Compound & Space group & Case & Theory & Remark & Result \\
\hline
cubic Y2O3 & Ia-3 & yttrium-site antimony (Sb_Y), yttrium site having 6 oxygen neighbours, mean distance 2.28 Å, excess of spin-up over spin-down worth 0 μB at charge -2 and 1 μB at charge -3 & HISS & it has rearranged away from the named sites; one charge is never the lowest (negative U); one vibration describes it poorly; such barriers missed their lab check, and real ones can be far lower & classical barrier for electron capture at charge state -2 (configuration-coordinate diagram) 0.48 eV \\
the reaction Ta((CH3)3CN)(N(CH3)2)3(g) + 3 [Al(CH3)2Cl]2(g) → Al3Ta(s) + 3 Al(CH3)Cl2(g) + CH3C(CH2)CH3(g) + 3 CH3NCH2(g) + 5/4 C2H4(g) + HCN(g) + 3/2 H2(g) + 11/2 CH4(g) & - & - & RPBE//rev-vdW-DF2 & this method missed its lab check, putting depositions too far uphill & ΔE_elec of reaction 5.74 eV; ΔG_rxn (200 °C, each gas at 1 bar) -3.02 eV; ΔG_rxn (300 °C, each gas at 1 bar) -4.66 eV; ΔG_rxn (400 °C, each gas at 1 bar) -6.27 eV \\
gas-phase dissociative electron attachment e⁻ + SeMe(NHtBu) → Se(NHtBu) + CH3⁻ & - & - & r2SCAN-D4//ωB97X-D3(BJ) & not checked against measurements & 0 K thermochemical limit for the reaction 2.17 eV \\
(NH2 + H)/AlN(10-10) (one Al-NH2 bond per top Al, one N-H bond per top N) & - & Ti atom (in Cl3Ti; bonded to 3 Cl, and to 2 N of the surface) of the adsorbed product of the step N-H* + TiCl4 → N-TiCl3* + HCl, 1.08 nm⁻² coverage & r2SCAN ΔSCF on r2SCAN+rVV10 geometries & its lab check passed, but had no case like this; its calibration, in a metal, may not carry over; the product may have lower forms; less sure for a transition metal in a compound & EB(Ti 2p3/2) (adsorbate-free surface E_vac = 0, calibrated to one experimental line) 459.77 eV \\
Zn_n cluster (n = 3) on silylated α-cristobalite SiO2(101) (OSiMe3 coverage 2.4 nm⁻², OH coverage 2.4 nm⁻²) & - & most stable configuration found, no reaction with the surface & r2SCAN+rVV10 & this method missed its lab check; an atom lies within the surface; includes the cost of raising sunken adatoms to the surface & Eb = [n E_adatom/slab − E_cluster/slab − (n − 1) E_slab]/n 0.10 eV \\
nitrogen on the oxygen site near the interface of a-SiO2 on a-InGaZnO4 & - & 2-coordinated site (all Si) in amorphous SiO2, 5.5 Å away from interface 1 & HSE06 & one site in one model; a metastable level; this method missed its lab check & thermodynamic charge-state transition energy (+1/0) measured from the valence band top of amorphous InGaZnO4 1.12 eV; (+1/0) charge transition level below the CBM of amorphous InGaZnO4 1.50 eV; thermodynamic charge-state transition energy (+1/0) measured from the valence band top of amorphous SiO2 1.87 eV; (+1/0) charge transition level below the CBM of amorphous SiO2 5.60 eV \\
amorphous Al2O3 between TaN(001) electrodes with 4.8 more O per nm² & - & N atom (bonded to 5 Ta at 2.10 to 2.20 Å; 3.0 Å from the defect's centre; in the electrode's outer plane) at C on O's site (2.1 Å into the amorphous Al2O3 from the electrode's outer plane) in a stack & LAK ΔSCF on r2SCAN geometries & atoms' shifts narrowly missed their lab check; one small model of the interface; the stack has a lower, rebuilt form & N 1s core-level shift (CLS) referenced to the same atom in the defect-free cell -0.49 eV \\
wurtzite ZnO(10-10) face after fluorination to 11.9 F atoms per nm² & - & surface Zn atom (bonded to O and 2 F, and to O of the adsorbate; 0.9 Å below the adsorbate-free surface's top heavy atom) beside intact adsorbed EtOH, 0.75 nm⁻² coverage & r2SCAN ΔSCF on r2SCAN+rVV10 geometries & its lab check passed, but had no case like this; the surface is metastable, as it has a lower form; its calibration, in a metal, may not carry over & EB(Zn 2p3/2) (adsorbate-free surface E_vac = 0, calibrated to one experimental line) 1027.85 eV \\
MgO & Fm-3m & Na on Mg's site next to Ti on Mg's site, charge +1, atom: O with 1 Ti at 1.93 Å, 4 Mg at 2.06 to 2.31 Å and 1 Na at 2.24 Å, 1.9 Å from the defect & PBEsol ΔSCF on r2SCAN geometries & such values missed their lab check & O 1s XPS chemical shift relative to the defect-free host 0.74 eV \\
a-InGaZnO4 cooled at a rate of 3 × 10¹² K/s & - & O atom (of a hydroxyl; neighbours Zn at 2.00 Å (which has 5 O), Zn at 2.05 Å (4 O), In at 2.21 Å (5 O); H at 1.001 Å; 1.0 Å from the defect) at interstitial H (charge +1; as a hydroxyl; nearest metals Zn at 2.4 Å, Zn at 2.4 Å, In at 2.5 Å, Ga at 2.6 Å and Ga at 2.9 Å) & LAK with a full core hole on r2SCAN geometries & such values missed their lab check; a learned potential made the glass; includes a lasting rearrangement of the glass & O K-edge onset energy relative to that of the same atom in the defect-free cell 1.96 eV; shift of the intensity-weighted mean energy of the O K-edge absorption vs. the same atom with the defect absent 1.15 eV \\
Ti(CH2) on Si/Ti-terminated Ti5Si3(0001) & - & - & optB88-vdW//rev-vdW-DF2 & the same calculation in rev-vdW-DF2 missed its lab check; the program warned about an electronic state & formation energy (reference species: Ti(s), CH4(g), H2(g)) 0.32 eV \\
ZB GaAs & - & gallium-site silicon complexed with arsenic-site oxygen (Si_Ga–O_As), charge -1, spin 1/2, about Cs symmetry, nucleus: As with 4 Ga at 2.43 to 2.53 Å, 2.53 Å from the atom with the most spin, mean of 2 alike & PBEsol on HSE06 geometries & this charge is never the stable one; not a gapped ground state in this method; the isotropic part lacks core polarization; in a test radical the isotropic part was over 25% off the all-electron value & ⁷⁵As isotropic hyperfine coupling constant a_iso 80.7 MHz; axial component T of the As-75 hyperfine tensor (A∥ = a_iso + 2T) 7.45 MHz \\
missing O atom with N added, near the boundary of amorphous Al2O3 on amorphous InGa3Zn2O8 & - & z = 5.2 Å into amorphous Al2O3, with z = 0 at interface 1 & HSE06 & one site in one model; shallow levels aren't counted; the defect moves or rebonds away from this site; includes a wider rearrangement of the stack; a more oxidized form may be more stable & preferred charge state for a Fermi level at the valence band top of amorphous InGa3Zn2O8 5 e \\
neutral Cd–Se bond hydrolysis in Cd(OH)(H2O)2–SeH (CdSe cluster model) in water & - & model with 3 extra explicit waters, bond hydrolysis in pure water & ωB97M-V/SMD//B3LYP-D4 & this method missed its lab check; the change with temperature is unreliable; the metal has fewer neighbors than in many solids, so may react far more easily than its film; the metal may hold too few waters; ωB97M-V's barriers on metals are below measured ones & activation free energy at 80 °C (largest rise from the reactants or any earlier minimum) 60.2 kJ/mol; log10 of the pseudo-first-order Eyring rate constant per bond in s⁻¹ at 80 °C in pure water 4.0; activation free energy at 160 °C (largest rise from the reactants or any earlier minimum) 75.2 kJ/mol; log10 of the pseudo-first-order Eyring rate constant per bond in s⁻¹ at 160 °C in pure water 3.9 \\
gaseous CH2F2 & - & name: difluoromethane & binary-encounter-Bethe (BEB) theory on G0W0 levels//ωB97X-D3(BJ) & this method missed its lab check & maximum total electron ionization cross section σ_max 4.78 Å² \\
Ru & P63/mmc & N_i–S_Ru defect pair, 96-site supercell, pair distance 2.53 Å, no shared host neighbors, N coordinated to 5 Ru & r²SCAN & not checked against measurements; the interaction reaches far, so further shells and periodic images may matter & pair binding energy (positive when binding is favorable) 0.986 eV \\